DFT results

* m-HfO2(-111) (bare, then O exchanged for 2 Cl, 3.1/nm²), recoil ejection of HfCl from the surface, kick along the outward normal to the group HfCl as a whole with ligands that it shared with its neighbours, which has 4 Hf-O, 1 Hf-Cl and 1 Cl-Hf bonds to the surface and whose Hf lies 2.33 Å below the highest atom, 1.31 nm² cell at 0 K, one trajectory after a recoil of 25.31 eV, the departing fragment being the kicked atoms with any ligands that hung on them, less any that have broken away: r2SCAN molecular dynamics force pulling the departing fragment back (at 338.8 fs) 1.53 eV/Å